DFT results

Crystal & System & Method & Remark & Result \\
\hline
Si–O bond cleavage in water of the SiON model cluster Si(NH$_{2}$)$_{3}$–OSiH$_{3}$ by HF$_{2}$⁻ accompanied by NH$_{4}$⁺ & associative reaction path, 1 M etchant as a preformed complex, 3 added explicit waters & LC-ωPBE-D3(BJ)/SMD//B3LYP-D4 & this method missed its lab check; probably overstates the barrier, as another protonated group would leave first & Gibbs free energy barrier at 25 °C (largest rise from the reactants or any preceding minimum, including off-path minima) 99.7 kJ mol⁻¹; log10 of the Eyring rate constant per bond (s⁻¹) at 25 °C and 1 M preassociated etchant -4.7 \\
neutral hydrolysis of the Si–C bond of the SiC or SiCO model cluster Si(OH)$_{3}$-CH$_{2}$Si(OH)$_{3}$ in water & competing direct path, no adduct formed, not the lowest path found, 3 extra explicit waters, pure water & r2SCAN-D4/SMD//B3LYP-D4 & this method missed its lab check & largest free energy barrier at 25 °C measured from the reactants or any preceding minimum 166.1 kJ mol⁻¹ \\
aqueous cleavage of the Si-Ge bond of Si(OH)2-Ge on an edge of a ten-atom cage cut from silicon and capped with H, as on a (100) face, with Si elsewhere (a cluster model of SiGe) by water & pure water, 3 explicit water molecules added, via the associative pathway & ωB97M-V/C-PCM//B3LYP-D4 & this method missed its lab check; ωB97M-V's barriers for Ge and SiGe are far above those from measured etch rates & largest free energy barrier at 25 °C measured from the reactants or any preceding minimum 60.1 kJ mol⁻¹; log10 of the Eyring rate constant per bond (s⁻¹) in pure water at 25 °C 2.3 \\
aqueous oxidation of the Si-Si bond of SiF3-SiH2BH3⁻ (a cluster model of boron-doped silicon) by HO2⁻ & 1 M etchant, +3 explicit H2O, multi-step oxidation & PBE0-D3(BJ)/SMD//B3LYP-D4 & this method missed its lab check; continuum solvation is poor at so high a charge & largest free energy barrier at 25 °C measured from the reactants or any preceding minimum 30.2 kJ mol⁻¹; log₁₀(k$_{TST}$/s⁻¹) per bond (25 °C, [etchant] = 1 M) 7.5 \\
hydrolysis of Si-O in Si(OH)$_{3}$-OH by water with HF assisting, in aqueous solution & 3 additional explicit H₂O, etchant at 1 mol L⁻¹, associative reaction path & LC-ωPBE-D3(BJ)/SMD//B3LYP-D4 & this method missed its lab check & largest free energy barrier at 25 °C measured from the reactants or any preceding minimum 81.9 kJ mol⁻¹; log₁₀(k$_{TST}$/s⁻¹) per bond (25 °C, [etchant] = 1 M) -1.6 \\
the aqueous oxidation of the Si-H bond of SiH(GeH3)(OH)-H (a cluster model of SiGe) by H2O2 & 3 further explicit waters, etchant at 1 mol/L, multistep oxidation & ωB97M-V/SMD//B3LYP-D4 & this method missed its lab check & largest free energy barrier at 25 °C measured from the reactants or any preceding minimum 127.3 kJ mol⁻¹; log₁₀(k$_{TST}$/s⁻¹) per bond (25 °C, [etchant] = 1 M) -9.5; log10 of the bimolecular Eyring rate constant per bond (L mol⁻¹ s⁻¹, 25 °C, dilute limit) -9.5 \\
the aqueous cleavage of the Si-F bond of Si(OH)3-F by acid hydrolysis with H3O⁺ & 6 further explicit waters, etchant at 1 mol/L, an alternative to the lowest path found, associative path & ωB97M-V/SMD//B3LYP-D4 & this method missed its lab check; probably too high, as the hydronium must stay beside the bond & largest free energy barrier at 25 °C measured from the reactants or any preceding minimum 82.1 kJ mol⁻¹ \\
HF attack on an In(OH)$_{2}$(H$_{2}$O)-PH$_{2}$ cluster representing InP with In–P bond rupture in aqueous medium & +4 explicit H₂O, c(etchant) = 1 mol/L, metal first coordinates the entering group, alternative to the most favorable path found & PBE0-D3(BJ)/SMD//B3LYP-D4 & this method missed its lab check; the metal has fewer neighbors than in many solids, so may react far more easily than its film; the metal may hold too few waters; ωB97M-V's barriers on metals are below measured ones & largest free energy barrier at 25 °C measured from the reactants or any preceding minimum 82.8 kJ mol⁻¹ \\